{"formula": "indium gallium oxide (amorphous, 2 In per 1 Ga)", "case": "O atom (bonded to 2 In and 2 Ga; to 3 In and 2 Ga without the defect; 2.85 Å from the defect) at interstitial H (charge -1; as a hydroxyl; nearest metals Ga at 2.6 Å, In at 2.7 Å, In at 2.7 Å, In at 2.8 Å and Ga at 3.0 Å)", "xc": "HSE06 on r²SCAN geometries", "remark": "such values missed their lab check; a learned potential made the glass; it may ionize in a larger cell; metals trap two of the electrons, and in HSE06 such forms are almost never as stable as charge +1", "quadrupole coupling C_Q of ¹⁷O [MHz]": -3.23}